crystal, case, functional, shortest Mn–phosphoryl O bond distance [Å], longest Mn–O(phosphoryl) bond length [Å], Mn–O(hydroxide) bond distance [Å], shortest Mn–OH2 bond length [Å], d_max(Mn–OH2) [Å]
aqueous [Mn(C₂H₅O₇P₂)(OH)(H₂O)₃]⁻ ion, "octahedral, quintet, ligand bound by 2 phosphoryl O, protonated at alcohol O and phosphoryl O; ligand, in any protonation state: 1-hydroxyethane-1,1-diphosphonate", B3LYP-D4/C-PCM with no outer waters, 1.900, 1.982, 1.834, 2.110, 2.259